Calculated properties

diamond cubic Si (Fd-3m), B on Si's site next to Pt on Si's site, charge -1, Cs symmetry, local vibrational mode: the 2nd highest of 3 by r2SCAN (remark: less sure, as it changed much in a smaller cell) => harmonic vibrational frequency 538 cm⁻¹, harmonic vibrational frequency with the defect's ¹¹B replaced by ¹⁰B 554 cm⁻¹